First-principles data

CaZn2AlSi (I-4m2), (100) surface, 8.0 Å thick layer
functional: HSE06
remark: doubtful
electronic density of states near the Fermi level (within about 0.2 eV): 0.294 states/eV per atom

TiCrIrZn (F-43m), (110) surface, 6.4 Å thick layer
functional: r2SCAN
remark: doubtful
electronic density of states near the Fermi level (within about 0.2 eV): 0.574 states/eV per atom
degree of spin polarisation around E_F: -2.45 %
highest spin magnetic moment among all atomic sites: 3.670 Bohr magnetons